Computed values

Compound & Space group & Functional & Atomic volume [Å³/atom] \\
\hline
TaTi$_{2}$ZrGe$_{2}$ & P4mm, tetragonal & PET-OMat-S (machine-learned potential) & 17 \\